HSE06 gives Nb on Hf's site next to a vacancy of O in monoclinic HfO2 (space group P21/c) (charge +2, spin 1/2, on the O site with 3 Hf at a mean 2.08 Å, about C1 symmetry, nucleus: Hf with 7 O at 2.04 to 2.30 Å, 3.48 Å from the atom with the most spin) (remark: hardly checked against measurements for such a metal; the isotropic part lacks core polarization) a ¹⁷⁷Hf A-tensor eigenvalue of smallest magnitude of 18.6 MHz, an intermediate-magnitude principal value of the ¹⁷⁷Hf hyperfine tensor of 19.4 MHz and a largest-magnitude principal value of the ¹⁷⁷Hf hyperfine tensor of 21.6 MHz. PBEsol ΔSCF on r2SCAN+rVV10 geometries gives a C atom (in C12H33HfN4; bonded to 2 H, N and C; C-N 1.48 Å, C-C 1.52 Å) of reacted Hf(NEtMe)4 (turned into C12H33HfN4 (with H from the slab, on O)) on am-SiO2 with a surface OH concentration of 4.1 per nm² (coverage 0.69 × 10¹⁴ cm⁻²) (remark: not checked against measurements; one small patch, and a learned potential made the glass; the surface is metastable, as it has a lower form; other products may be lower) a XPS chemical shift of C 1s vs. C bonded to 2 H, N and C in Hf(NEtMe)4(g) of -0.02 eV. r2SCAN+rVV10 predicts that an O atom (in Cl2MoO; bonded to Mo, and to Si and Ti of the surface) of reacted MoOCl4 (split into Cl2Mo (on Si and Ti), O (on Si and Ti) and 2 × Cl (on Ti)) on clean C54-TiSi2(001) slab (coverage 0.64 × 10¹⁴ cm⁻²) (remark: the thin slab distorts; the surface is metastable, as it has a lower form; other products may be lower) has a d_O-Mo of 2.17 Å, an adsorbate–surface O–Si bond length of 1.71 Å, an adsorbate–surface O–Ti bond length of 2.03 Å and a height along the surface normal, measured from the adsorbate-free slab's topmost heavy atom of 1.3 Å.